Computed values

initially bare Si(100), with buckled dimers (p(2×2)), after adding 13.5 F per nm², one impact of a neutral 25 eV H atom, incident along the normal, aimed at a point 0.1 Å from the highest Si atom, on a line that passes 1.30 Å from F 0.8 Å above the top and 1.50 Å from F 0.6 Å above the top, slab at 0 K, depths below the host's highest atom, negative above it by r2SCAN molecular dynamics (remark: the pseudopotentials make the closest collision's repulsion too low; one trajectory, not a mean) → projectile depth at 0.1 fs -3.34 Å, projectile depth at 1 fs -2.71 Å, projectile depth at 2 fs -2.08 Å, projectile depth at 2.9 fs -1.45 Å, projectile depth at 4 fs -0.80 Å, projectile depth at 4.5 fs -0.69 Å
aminated monoclinic HfO2(001), with 3.8 bridging NH2 and 3.8 bridging OH per nm², after adding 3.8 HF per nm², one impact of a neutral 25 eV Ar atom, target at 0 K, bombarded at normal incidence, line of incidence 0.12 Å from F (0.3 Å above the surface) and 1.94 Å from Hf (0.8 Å deep), depth zero at the highest host atom, negative on the vacuum side by r2SCAN molecular dynamics (remark: one trajectory, not a mean) → projectile depth at 1.2 fs -3.82 Å, projectile depth at 7.1 fs -3.17 Å, projectile depth at 13 fs -2.52 Å, projectile depth at 19 fs -1.90 Å, projectile depth at 22.7 fs -1.57 Å, projectile depth at 29.2 fs -1.22 Å